Simulation summary

We ran at 0 K, r²SCAN+rVV10 on BeAl2SiN4 [Pc, No. 7] and found that its largest linear electro-optic coefficient at constant strain is 1.77 pm/V, its maximum n³r (clamped) is 16.0 pm/V and its clamped n³r/ε in the optimal direction (ε parallel to the applied field) is 1.73 pm/V. We ran HSE06 on Y2GeP [C2/m, No. 12] and found that its theoretical band gap is 0.00 eV. We ran r2SCAN on MgCdZn2Te4 [I-4, No. 82] (temperature: 300) and found that its max. principal κL (300 K, BTE, r2SCAN) is 7.23 W/m-K, its mean κ_lat at room temperature with no phonon–isotope scattering (r2SCAN phonon BTE) is 7.27 W/m-K, its proportion of heat-carrying phonon scattering due to four-phonon interactions in an r2SCAN BTE calculation at room temperature is 18.0 %, its phonon MFP at 50% of cumulative κL at room temperature from the Boltzmann transport equation with r2SCAN is 202.5 nm, its lattice thermal conductivity along the a axis at room temperature from the Boltzmann transport equation with r2SCAN is 7.23 W/m-K and its lattice contribution to the thermal conductivity along b at room temperature (Boltzmann transport, r2SCAN meta-GGA) is 7.23 W/m-K. When Ca2VCl6 [C2/m] is calculated with r²SCAN+U+rVV10, the four-phonon contribution to the total scattering rate of heat-carrying phonons at room temperature (BTE, r2SCAN+U) is 16.0 % and the phonon mean free path at 50% cumulative lattice thermal conductivity at room temperature (BTE, r2SCAN+U) is 14.1 nm.